Simulation summary

Task: estimate the r²SCAN+rVV10 result for Cs<sub>2</sub>AgCrS<sub>4</sub> [Fddd].
Answer: average volume of cesium atoms by Bader partitioning 38.0 Å³, average volume of silver atoms by Bader partitioning 21.0 Å³, average volume of chromium atoms by Bader partitioning 9.9 Å³ and average volume of sulfur atoms by Bader partitioning 32.0 Å³

Task: estimate the r²SCAN result for Zr<sub>10</sub>Sn<sub>3</sub>Bi<sub>3</sub> [P-62m].
Answer: Zr 4d electron count per atom (filled states) 3.2, occupied Zr 4d band centre relative to E<sub>F</sub> -1.90 eV, Sn 5s electron count per atom (filled states) 1.3, occupied Sn 5s band centre relative to E<sub>F</sub> -8.23 eV, Sn 5p electron count per atom (filled states) 3.0 and occupied Sn 5p band centre relative to E<sub>F</sub> -2.93 eV